Si3N4(0001) (β phase) covered by NH2 at 6.0 per nm² and NH at 6.0 per nm², etch step (*N)2(*NH)Si(NH2) + HF(g) + NH3(g) → (*N)(*NH)SiF(NH2) + *NH + NH3(g) (HF breaking the Si-N back bond (to *N), with NH3 as the proton's relay), 1.50 nm² cell | rev-vdW-DF2//r²SCAN+rVV10 (remark: not checked against measurements; a better way to the gas may need less) | product desorption energy: 0.29 eV
α-cristobalite SiO2(101) with 4.9 Q3 silanols per nm², etch step (*O)3Si(OH) + HF(g) + NH3(g) → (*O)2SiF(OH) + *OH + NH3(g) (HF breaking the Si-O back bond, with NH3 as the proton's relay), 1.63 nm² cell | ωB97M-V//r²SCAN+rVV10 (remark: not checked against measurements; a better way to the gas may need less; the product is barely a minimum) | product desorption energy: 0.59 eV
mono-Br-terminated Si(100)-(2×1) (one Br bonded to each dimer atom), etch step (*Si)2SiBr2 → the surface without it + SiBr2(g) (SiBr2 leaving; once the site has reacted with 1 Br2), 1.18 nm² cell | HSE06-D3(BJ)//r²SCAN+rVV10 (remark: r2SCAN+rVV10 missed its lab check on desorption; includes the strain of a crowded layer; one ligand starts as a bridge to another atom; other bonds change too) | product desorption energy: 0.55 eV
fluorinated β-Ga2O3(010), θ(F) = 11.6 nm⁻², ligand transfer F* + SiF3Cl → Cl* + SiF4, which hands Cl to a top Ga atom (originally bonded to 3 F and 2 O), 1.37 nm² cell | ωB97M-V//r²SCAN+rVV10 (remark: not checked against measurements; includes a rearrangement after desorption; the ligand ends on another atom; the surface is metastable, as it has a lower form) | product desorption energy: -0.29 eV
θ-TaN(0001), with a full layer of NH in the places of the next N, reaction N-H* + Hf(NMe2)4 → N-Hf(NMe2)3* + HNMe2 (first ligand exchange), 0.89 nm² cell | r²SCAN+rVV10 (remark: not checked against measurements; includes a rearrangement after desorption; its electronic state is in doubt) | desorption energy of the gaseous product: -0.24 eV